First-principles data

formula  case  functional  remark  result
pristine monoclinic HfO2(-111)  one impact of a neutral 25 eV Ne atom, incident along the normal, aimed at a point 0.1 Å from the highest Hf atom, on a line that passes 1.69 Å from O at the top and 0.10 Å from Hf 0.9 Å below the top, slab at 0 K, at the moment of the greatest force on the projectile  r2SCAN+rVV10 on r2SCAN geometries  not checked against measurements; one trajectory, not a mean  system potential energy measured from that of the unperturbed target and the free projectile 22.18 eV
bare Mo(110)  reaction SiMe3(NHSiMe3) → SiMe3* + NHSiMe3* (SiMe3(NHSiMe3) = hexamethyldisilazane), 1.12 nm² cell, gas at 10 Pa  transition-state theory on r2SCAN+rVV10  this method missed its lab check on sticking probabilities; crowded by its periodic images; from a constrained structure, not a true saddle; the product can fall back, so it assumes a further step that takes 1 s; with estimated vibrations  log₁₀ of the net reaction rate per surface site (s⁻¹) at 150 °C, side reactions ignored 4.3; log₁₀ of the net reaction rate per surface site (s⁻¹) at 250 °C, side reactions ignored 4.3; log₁₀ of the net reaction rate per surface site (s⁻¹) at 350 °C, side reactions ignored 4.1; log₁₀ of the net reaction rate per surface site (s⁻¹) at 450 °C, side reactions ignored 2.2